Computed values

a polar Pca2_1 Hf0.5Zr0.5O2(001) slab between two RuAl(110) electrodes held at the same potential (8 cation planes thick, ordered alloy, CsCl-type RuAl strained to fit the film, abrupt single-domain model, polarization counted from cubic fluorite, with 1 O added for each outermost cation at its top interface, polarized toward the top interface, at the interface that the polarization points toward) was studied in r2SCAN+rVV10 (remark: not checked against measurements; the film reconstructed here), where its number of contacts per unit area between film O and electrode Al atoms equals 13.9 per nm², its shortest O(film)–Al(electrode) distance equals 1.79 Å, its average O(film)–Al(electrode) contact distance equals 1.89 Å, its number of contacts per unit area between film O and electrode Ru atoms equals 12.6 per nm², its shortest O(film)–Ru(electrode) distance equals 1.95 Å and its average O(film)–Ru(electrode) contact distance equals 2.17 Å.